| compound | symmetry | functional | n-type DOS effective mass [m₀] | 300 K effective density of conduction-band states N_C [per cm³] | energy separation between the two lowest conduction bands [eV] | effective hole mass [m₀] | hole DOS effective mass [m₀] | VB effective density of states at 300 K [per cm³] |
|---|---|---|---|---|---|---|---|---|
| trigonal Ag2HPO4 | P3_112 | r²SCAN | 0.55 | 1e+19 | 1.77 | 8.0 | 14 | 1.3e+21 |